Calculated properties

With r²SCAN+rVV10, we obtain for a Pt atom (bonded to 4 C, and to Si of the surface) of intact adsorbed Pt(MeCp)Me3 on bare Pnma-NiSi(010) (shortest cell edge along b) (adsorbed at a surface density of 0.89 × 10¹⁴ per cm²) (remark: the thin slab distorts; the surface is metastable, as it has a lower form; partly dissociated, with a bond stretched by over 18%; at best metastable, as a reacted form is lower) a shortest Pt–C bond of 2.04 Å, a maximum Pt–C bond length of 2.32 Å, a Pt–Si(surf) bond length of 2.47 Å and a height above the topmost non-hydrogen atom of the adsorbate-free surface of 2.6 Å.
Calculations on a Pt atom (bonded to 6 C, and to Ru of the surface) of intact adsorbed Pt(MeCp)Me3 on bare Ru(0001) slab (adsorbed at a surface density of 0.99 × 10¹⁴ per cm²) with r²SCAN+rVV10 (remark: partly dissociated, with a bond stretched by over 18%; at best metastable, as a reacted form is lower) yield a shortest Pt–C bond of 2.10 Å, a maximum Pt–C bond length of 2.35 Å, a Pt–Ru(surf) bond length of 2.90 Å and a height above the topmost non-hydrogen atom of the adsorbate-free surface of 2.6 Å.
Calculations on a Pt atom (bonded to 8 C) of intact adsorbed Pt(MeCp)Me3 on CoSi$_{2}$(111) (bare, Si-Co-Si termination) (adsorbed at a surface density of 0.91 × 10¹⁴ per cm²) with r²SCAN+rVV10 yield a shortest Pt–C bond of 2.05 Å, a maximum Pt–C bond length of 2.45 Å and a height above the topmost non-hydrogen atom of the adsorbate-free surface of 4.5 Å.
With r²SCAN+rVV10, we obtain for a Pt atom (bonded to 8 C) of intact adsorbed Pt(MeCp)Me3 on clean (0001) face of Al$_{2}$O$_{3}$ in the alpha phase (adsorbed at a surface density of 0.73 × 10¹⁴ per cm²) a shortest Pt–C bond of 2.05 Å, a maximum Pt–C bond length of 2.39 Å and a height above the topmost non-hydrogen atom of the adsorbate-free surface of 4.7 Å.